DFT results

At the r²SCAN level, AgRh2Mg6 (space group P-3m1) shows a real relative permittivity (n² − k²) at 633 nm of -4.5 and an imaginary part of the dielectric constant at a wavelength of 633 nm of 11.
At the r²SCAN level, Sr2Ir12Si7 (space group P-6) (remark: metallic, and in good metals electrons carry most of the heat) shows a Pugh's ratio B/G of 2.46, a longitudinal sound velocity of 5.01 km/s, a transverse elastic wave velocity vt of 2.57 km/s, a mean sound speed of 2.88 km/s, a θ_Debye of 346 K and a minimum phonon thermal conductivity of 0.92 W/(m·K).
According to r²SCAN, Zn2Au2Y3Si4 (space group Immm) has a per-atom electron population of the occupied Y(4d) states of 2.2, a centroid of the occupied Y 4d PDOS (EF = 0) of -2.86 eV, a per-atom electron population of the occupied Au(5d) states of 9.5, a centroid of the occupied Au 5d PDOS (EF = 0) of -5.98 eV, a per-atom electron population of the occupied Zn(3d) states of 9.9 and a centroid of the occupied Zn 3d PDOS (EF = 0) of -8.20 eV.
According to r²SCAN, RuPu3Ca4N8 (space group R-3m) has a magnitude of the Pu spin magnetic moment with spin-orbit coupling of 3.20 μ_B, a magnitude of the Ru spin magnetic moment with spin-orbit coupling of 0.32 μ_B, a magnitude of the N spin magnetic moment with spin-orbit coupling of 0.15 μ_B and a net spin magnetic moment including spin–orbit interaction of 9.58 μB per formula unit.
At the r²SCAN level, Pd2SrSiP (space group I4mm) shows a spectral width of the hyperbolic regime of 0.00 eV and an interband ε2 averaged over 800–2500 nm of 21.
According to r²SCAN, Au3Pt2Mg4 (space group C2/m) has an ε2^inter(3 eV) of 9.2 and an ε2^inter(5 eV) of 4.6.
At the r²SCAN level, InCd4Sr5 (space group P4/mmm) shows a worst-axis ρ0λ of 21.4 ×10⁻¹⁶ Ω m².
At the r²SCAN level, Rh6MoTa (space group P-6m2) shows an enthalpy of formation of -0.45 eV/atom.
According to r2SCAN+rVV10, ScLa3Te6 (space group Pnnm) has an electron effective mass along [001] of 0.29 m_0, an effective mass of electrons along the crystallographic b axis of 0.47 m_0 and an a-axis electron effective mass of 0.65 m_0.
According to r2SCAN+rVV10, RbNaHfS3 (space group C2/c) has an electron band mass of 1.40 m_0.
At the r²SCAN level, Sn3Ir4Ba2Sb (space group P-4m2) shows a calculated bandgap energy of 0.00 eV.
According to r²SCAN, VBaS3 (space group Pnma) has a principal EFG component Vzz at the Ba site of -4.88 ×10²¹ V/m², a Ba quadrupolar asymmetry parameter ηQ of 0.42, a modulus of the barium nuclear quadrupole coupling e²Qq/h of 27.8 MHz, a highest ν_NQR(Ba) of 14.3 MHz, a principal EFG component Vzz at the V site of 8.92 ×10²¹ V/m² and a V quadrupolar asymmetry parameter ηQ of 0.01.
According to r²SCAN, Rh2NiLaB (space group P4/mmm) has a principal EFG component Vzz at the B site of 0.06 ×10²¹ V/m², a B quadrupolar asymmetry parameter ηQ of 0.00, a modulus of the boron nuclear quadrupole coupling e²Qq/h of 0.058 MHz and a highest ν_NQR(B) of 0.029 MHz.
According to r²SCAN, AgCs2F8 (space group C2/m) has a saturation magnetic polarisation Js of 0.054 T.
At the r2SCAN+U+rVV10 level, Rb3Mg2MnCl9 (space group P-3m1) shows a ⟨μ_spin(Mn)⟩ including induced moments of 5 μ_B.
According to HSE06, Sr2CdTcO6 (space group P-1) has a largest absolute integrated magnetization in any Tc atomic sphere of 0.53 μ_B.